Computed values

We ran DFT-r2SCAN on La2Rh5ZnB2 (space group P4/mbm) and found that its enthalpy of formation is -0.63 eV/atom.